First-principles data

Crystal	Space group	Case	Theory	Remark	Result
Th$_{6}$Pd$_{5}$Ag$_{3}$	R3	-	r2SCAN	-	crystallographic density D$_{x}$ 11.24 g/cc; E$_{coh}$ per atom 5.15 eV per atom; density of states at the Fermi level 0.732 per eV per atom
KTaWO6	Ima2	-	HSE06	-	calculated E$_{gap}$ 4.75 eV
Rb$_{2}$AgYF$_{6}$	I4/m	-	HSE06 with spin-orbit coupling	-	calculated E$_{gap}$ 4.93 eV
NaF	Cmme	-	r2SCAN+rVV10	-	total magnetic moment per atom 0.00 μB per atom
Cs$_{2}$Pd$_{3}$Bi$_{3}$	P$\bar{6}$m2	wavelength: 633, thickness: 10	r2SCAN+rVV10	-	b* -8; C* 11; α$_{sol}$ (flat surface) 58 %; VLT of a 10 nm film 45 %; spectral width of the hyperbolic region 0.00 eV
chalcopyrite ZnSiAs$_{2}$	-	-	r2SCAN+D4	-	total magnetic moment per atom 0.00 μB per atom
CuMgS4	P21/c	-	r2SCAN	-	spectral width of the hyperbolic region 0.00 eV; C* 15; L* value 43; a* -6; b* -14; lowest plasma energy E$_{p}$ over electric-field directions 2.73 eV
Cs$_{2}$AgAlI$_{6}$	Fm$\bar{3}$m	-	r2SCAN+rVV10	-	crystallographic density D$_{x}$ 5.03 g/cc; E$_{hull}$ (compound itself excluded from the hull) 70 meV/atom; E$_{coh}$ per atom 2.78 eV per atom
Tl$_{2}$BeF$_{4}$	P3	-	r2SCAN, static, by perturbation theory	-	static powder d$_{eff}$ 1.50 pm/V; maximum co-polarised NLO coefficient d in the static limit 2.12 pm/V
rhombohedral CsGeCl$_{3}$	-	-	r2SCAN	-	r2SCAN electronic dielectric constant 3.92
NaZr2N3	Cm	-	r2SCAN	-	total magnetic moment per atom 0.00 μB per atom
AgScS$_{2}$	C2	-	r2SCAN	without LO-TO splitting	highest Γ-point phonon frequency 319 cm⁻¹
YAg$_{2}$	I4/mmm	-	r2SCAN+rVV10	-	plasma frequency along the direction where it is highest 4.77 eV; ratio of the highest to the intermediate plasma energy ħω_p 1.0
tetragonal LaC2	I4/mmm	-	r2SCAN	-	ρ$_{ph}$(300 K) along the best-conducting direction (r2SCAN) 11.63 uOhm cm; resistivity anisotropy ρ$_{max}$/ρ$_{min}$ (r2SCAN) 1.74; phonon-limited resistivity at 77 K from the Ziman formula (r2SCAN) 2.25 uOhm cm; r2SCAN phonon-limited TCR at 300 K 0.391 % per K; τ$_{Drude}$ (300 K, r2SCAN) 9.2 fs; Drude plasma frequency calculated with r2SCAN 5.73 eV
Hg$_{2}$Ge$_{2}$O$_{5}$	C2	-	HSE06	-	calculated minimum vertical gap between the valence and conduction bands 4.29 eV; crystallographic density D$_{x}$ 6.04 g/cc; E$_{hull}$ (compound itself excluded from the hull) 17 meV/atom
NaTlTeO$_{3}$	Iba2	-	r2SCAN+rVV10	-	total magnetic moment per atom 0.00 μB per atom